DFT results

| crystal | symmetry | case | method | remark | result |
|---|---|---|---|---|---|
| Ru3Cu2Ag | P3m1, no. 156 | - | r2SCAN+rVV10 | - | density of states within about 0.2 eV of the Fermi energy 0.862 states/eV per atom; spin polarization near E_F -3.64 %; maximum local spin moment 1.044 μB |
| Ir2Rh2Cu | Cm, no. 8 | 20 GPa | DFT-r2SCAN | - | density of states within about 0.2 eV of the Fermi energy 0.860 states/eV per atom |
| CuAuSn | I4/mmm, no. 139 | ε_biax = +1% in the (001) plane | DFT-r2SCAN | - | density of states within about 0.2 eV of the Fermi energy 0.287 states/eV per atom; strain energy per atom 0.920 meV per atom; average of the two in-plane principal stresses (tension taken as positive) 0.853 GPa |
| TaTi5C3 | P31m, no. 157 | - | DFT-r2SCAN | - | density of states within about 0.2 eV of the Fermi energy 0.838 states/eV per atom |
| HfTi3C2 | Pm, no. 6 | - | DFT (LDA) | - | density of states within about 0.2 eV of the Fermi energy 0.574 states/eV per atom |
| LuCuGe | P63/mmc, no. 194 | in the LuCuSi lattice | r2SCAN+SOC | - | density of states within about 0.2 eV of the Fermi energy 0.326 states/eV per atom |
| HfTi4Mn | C2/m, no. 12 | ε_biax = -1.2% in the (001) plane | DFT (LDA) | - | density of states within about 0.2 eV of the Fermi energy 0.885 states/eV per atom |
| Sc2TiS4 | Cmmm | - | DFT-HSE06 | doubtful: a missing or small moment may come from starting with too little spin, or none | density of states within about 0.2 eV of the Fermi energy 0.355 states/eV per atom |